r2SCAN+rVV10 run on Sm2SiO4(SeO4) [P-1] finished: bulk elastic modulus = 123 GPa